Calculated properties

Hf3Zr3Ta2O6N2S8 [P1]
functional: r²SCAN
ΔEf: -2.4 eV/atom

In2AlO4F [Pnma]
functional: r2SCAN+rVV10
magnetic moment per atom: 0.0 Bohr magnetons per atom